When rhombohedral Cu3SSe3V (R3m) is calculated with GGA-PBEsol, the electron band mass is 1.50 m₀.

When rhombohedral ClCsHRb (R3m) is calculated with r2SCAN meta-GGA, the electron band mass is 0.52 m₀.

When orthorhombic Fr2Pd3Te4 (Fmmm) is calculated with GGA-PBEsol (remark: doubtful), the electron band mass is 0.60 m₀.

We ran GAM on triclinic ordered AuInTe0.75Se1.25 (P1) and found that its electron band mass is 0.30 m₀.

We ran MGGAC on monoclinic B2Ba2MgS6 (C2/m) and found that its electron band mass is 0.79 m₀.

When Cs2PbBr4 (C2/m) is calculated with TASK (remark: doubtful), the electron band mass is 0.82 m₀.

We ran r²SCAN+D3(BJ)-ATM on monoclinic CuLaSrTe3 (P21/m) and found that its electron band mass is 0.47 m₀.

When KNa2H3Cl6 (C2/m) is calculated with GGA-PBEsol, the electron band mass is 0.46 m₀.

We ran PBEsol+D3 on NaSbSe2 (C2/m) and found that its electron band mass is 0.16 m₀.

We ran DFT-LDA on a freestanding sheet of orthorhombic As2Ge (Pbam) (1-layer-thick film) and found that its electron band mass is 0.20 m₀.

When monoclinic Ba2Cu2HfS5 (C2/m) is calculated with r2SCAN meta-GGA, the electron band mass is 0.48 m₀.

When monoclinic AsBe4N6Sb (Cm) is calculated with PBEsol+D3(BJ), the electron band mass is 0.39 m₀.

We ran HSE12 on trigonal F6LiRbSn (P312) and found that its electron band mass is 0.70 m₀.

We ran r²SCAN+D3(BJ) on monoclinic ordered Sc2Se1.5Te0.25S1.25 (P2/m) (remark: doubtful) and found that its electron band mass is 0.69 m₀.

When trigonal IrNaS2 (P-3m1) is calculated with HSE06 hybrid DFT, the electron band mass is 0.39 m₀.

We ran HSE06+D3 on a freestanding sheet of tetragonal BrH4P (P4/nmm) (1-layer-thick film) and found that its electron band mass is 0.94 m₀.